{"formula": "SiTi", "sg": "Pnma, #62", "case": "Ti-rich by 0.2 at.%", "xc": "PBEsol + transition-state theory with r2SCAN vibrations", "remark": "the same calculation in r2SCAN missed its lab check on diffusion in compounds; leaves out a mechanism that could be faster; a lower path may exist", "activation energy for net-transport (non-tracer) diffusion of Si along the c axis at 300 °C [eV]": 2.93, "log₁₀ of the c-axis Si diffusivity for net mass transport (not the tracer diffusivity) in cm²/s at 100 °C": -43.5, "log₁₀ of the c-axis Si diffusivity for net mass transport (not the tracer diffusivity) in cm²/s at 300 °C": -29.6, "log₁₀ of the c-axis Si diffusivity for net mass transport (not the tracer diffusivity) in cm²/s at 400 °C": -25.8}
{"formula": "shorted TiN/PbTiO3/TiN ferroelectric capacitor (tetragonal P4mm film, all layers (001)-oriented)", "case": "17 cation planes thick, ending in PbO, rock-salt TiN strained to fit the film, abrupt single-domain model", "xc": "r2SCAN+rVV10", "remark": "not checked against measurements", "mean out-of-plane polar cation–anion displacement δ_z in the bulk crystal [Å]": 0.41}
{"formula": "reaction Ti(CH3CH(CH3)O)4(g) + 3/2 [Al(N(CH3)2)3]2(g) → Al3Ti(s) + 4 CH3C(CH3)O(g) + 9 CH3NCH2(g) + 13/2 H2(g)", "xc": "r2SCAN+rVV10//rev-vdW-DF2", "remark": "this method missed its lab check, putting depositions too far uphill", "ΔE_elec of reaction [eV]": 23.50, "reaction free energy ΔG(T = 200 °C, p_i = 1 bar for each gas) [eV]": 8.42, "reaction free energy ΔG(T = 300 °C, p_i = 1 bar for each gas) [eV]": 5.78, "reaction free energy ΔG(T = 400 °C, p_i = 1 bar for each gas) [eV]": 3.13}
{"formula": "Si2N2O", "sg": "Cmc21", "case": "N on O's site next to interstitial H, charge 0, Cs symmetry, local vibrational mode: the highest of 2, mainly a stretch of N-H", "xc": "HSE06 at r2SCAN's lattice", "ν_harm [cm⁻¹]": 3566}
{"formula": "Al/Co-terminated CoAl(110) with adsorbed CH3NHCH", "xc": "rev-vdW-DF2", "remark": "some starts fell apart, so it may be short-lived", "shortest C–Co bond length between adsorbate and surface [Å]": 1.90, "shortest C–Al bond length between adsorbate and surface [Å]": 2.25, "shortest N–Co bond length between adsorbate and surface [Å]": 2.02, "maximum C-H bond length within the adsorbate [Å]": 1.12, "maximum C-N bond length within the adsorbate [Å]": 1.48, "intramolecular N–H bond length of the adsorbed species [Å]": 1.03}
{"formula": "SiH4 adsorbed on Mo(110) precovered with 10.7 O per nm²", "case": "1.12 nm² cell", "xc": "rev-vdW-DF2", "remark": "this method missed its lab check on clean surfaces; an adsorbed state may be short-lived; it may split as it lands; the layer has a lower arrangement that the search missed", "energy of adsorption (negative = exothermic) [eV]": -0.69}
{"formula": "OH-terminated amorphous HfO2 (6.7 OH nm⁻²)", "case": "reaction [C2H5O]* + HfCp(NMe2)3 → NMe2* + [C2H5O]Hf(C5H5)(NMe2)2 (HfCp(NMe2)3 = (cyclopentadienyl)tris(dimethylamido)hafnium) at a full inhibitor layer of ethanol (bound by EtOH + OH* → C2H5O* + H2O; 5.9 per nm²), 1.19 nm² surface unit cell", "xc": "HSE06-D3(BJ)//r2SCAN+rVV10", "remark": "not checked against measurements; a higher saddle may lie on the way; from a constrained structure, not a true saddle; one patch of a glass that a learned potential made; the constraint may raise the top", "E_TS − E(separated reactants) [eV]": 2.55, "E_TS − E_IS, with the adsorbed state as initial state (IS) [eV]": 3.40}
{"formula": "an antiparallel bilayer of PtSe2 midway between AbC AcB and AbC BaC stacking", "case": "sites lettered from the bottom, anions in capitals, doped by two symmetric gates, carriers at 300 K, atoms held fixed", "xc": "rev-vdW-DF2 with spin-orbit coupling", "remark": "not checked against measurements", "electronic free energy relative to AbC AcB stacking with 3×10¹³ holes per cm² [meV per unit cell]": 30.76, "electronic free energy relative to AbC AcB stacking with 1×10¹³ holes per cm² [meV per unit cell]": 30.01, "electronic free energy relative to AbC AcB stacking with 0.3×10¹³ holes per cm² [meV per unit cell]": 29.66, "electronic free energy relative to AbC AcB stacking with no carriers [meV per unit cell]": 29.49, "electronic free energy relative to AbC AcB stacking with 0.3×10¹³ electrons per cm² [meV per unit cell]": 29.41, "electronic free energy relative to AbC AcB stacking with 1×10¹³ electrons per cm² [meV per unit cell]": 29.22}
{"formula": "4H-SiC(0001) surface with one OH group bonded to each topmost Si", "case": "HfCl4 adsorbed, 0.98 nm² slab cell, gas phase at 10 Pa", "xc": "transition-state theory on optB88-vdW//r2SCAN+rVV10", "remark": "not checked against measurements; on the hexagonally stacked one of this polytype's two terraces", "log₁₀ of the equilibrium fractional surface coverage of the undissociated molecule at 250 °C, reactions excluded": -4.2}
{"formula": "SiH3Br bound to the silicon-terminated (10-11) face of hexagonal-phase MoSi2", "xc": "rev-vdW-DF2", "remark": "this method missed its lab check on binding energies", "Gibbs free energy change on adsorption (harmonic) at 200 °C and 10 Pa [eV]": 0.72, "Gibbs free energy change on adsorption (harmonic) at 300 °C and 10 Pa [eV]": 0.94, "Gibbs free energy change on adsorption (harmonic) at 400 °C and 10 Pa [eV]": 1.16}
{"formula": "gas-phase ion-pair formation e⁻ + AlH(vinyl) → AlH⁺ + C2H3⁻ + e⁻", "xc": "ωB97M-V//ωB97X-D3(BJ)", "remark": "not checked against measurements", "thermodynamic energy threshold E_thr at 0 K [eV]": 9.70}
{"formula": "a-InGaZnO (In:Ga:Zn = 1:2:1)", "case": "In atom (bonded to 5 O; 2.72 Å from the defect) at an O vacancy (charge +2; the missing O was bonded to 3 In; nearest metals In at 2.3 Å, In at 2.5 Å, In at 2.7 Å, Ga at 3.3 Å and Ga at 3.9 Å)", "xc": "DFT (r2SCAN)", "remark": "not checked against measurements; a learned potential made the glass; without the cell's charged background, about 0.2 eV higher per unit of positive charge; with the core hole its sign may differ", "initial-state indium 1s core-electron binding energy minus its mean value in the film without defects [eV]": 0.51, "initial-state contribution to the In 1s binding energy shift, referenced to the same atom with no defect present [eV]": 0.58}